At the DFT (r2SCAN) level, Rb2NaRhF6 (Fm-3m, no. 225) shows an average Bader volume of Rb of 23.5 Å³, an average Bader volume of Na of 7.6 Å³, an average Bader volume of Rh of 11.6 Å³ and an average Bader volume of F of 14.2 Å³.

At the DFT (r2SCAN) level, SrCuZnAl (R3m) shows an average Bader volume of Sr of 21.9 Å³, an average Bader volume of Cu of 24.3 Å³, an average Bader volume of Zn of 24.9 Å³ and an average Bader volume of Al of 17.1 Å³.

At the DFT (r2SCAN) level, HfZrMnRh (F-43m, no. 216) shows an average Bader volume of Hf of 13.9 Å³, an average Bader volume of Zr of 13.4 Å³, an average Bader volume of Mn of 16.8 Å³ and an average Bader volume of Rh of 22.3 Å³.

According to DFT (r2SCAN), Ni3PtZn4 (Pmmm, no. 47) has an average Bader volume of Ni of 12.1 Å³, an average Bader volume of Pt of 18.3 Å³ and an average Bader volume of Zn of 10.9 Å³.

At the DFT (r2SCAN) level, LaPt3Ga4 (P4/mmm, no. 123) shows an average Bader volume of La of 21.4 Å³, an average Bader volume of Pt of 24.5 Å³ and an average Bader volume of Ga of 14.1 Å³.

According to r²SCAN+U, distorted infinite-layer CaFeO2 has an average Bader volume of Ca of 11.6 Å³, an average Bader volume of Fe of 12.0 Å³ and an average Bader volume of O of 13.8 Å³.

At the r²SCAN+U+rVV10 level, LiTlMn2Cl6 (C2/c) shows an average Bader volume of Li of 3.6 Å³, an average Bader volume of Tl of 30.4 Å³, an average Bader volume of Mn of 14.3 Å³ and an average Bader volume of Cl of 34.4 Å³.

At the DFT (r2SCAN) level, YRu2SiP (I4mm, no. 107) shows an average Bader volume of Y of 14.5 Å³, an average Bader volume of Ru of 17.9 Å³, an average Bader volume of Si of 13.0 Å³ and an average Bader volume of P of 16.6 Å³.

At the r²SCAN+rVV10 level, Ba2Rh2Sb (C2/c, no. 15) shows an average Bader volume of Ba of 26.1 Å³, an average Bader volume of Rh of 24.5 Å³ and an average Bader volume of Sb of 28.5 Å³.

According to r²SCAN+rVV10, La2H2I3Cl (P3m1, no. 156) has an average Bader volume of La of 20.8 Å³, an average Bader volume of H of 9.0 Å³, an average Bader volume of I of 44.1 Å³ and an average Bader volume of Cl of 31.7 Å³.

According to r²SCAN+rVV10, K2UPuSe4 (P2/m, no. 10) has an average Bader volume of K of 21.5 Å³, an average Bader volume of U of 22.6 Å³, an average Bader volume of Pu of 22.2 Å³ and an average Bader volume of Se of 38.3 Å³.

According to r²SCAN+rVV10, C28H16Cu2F8N2O10 (P-1, no. 2) has an average Bader volume of N of 12.5 Å³, an average Bader volume of H of 5.0 Å³, an average Bader volume of Cu of 11.1 Å³, an average Bader volume of C of 8.5 Å³, an average Bader volume of O of 15.5 Å³ and an average Bader volume of F of 14.7 Å³.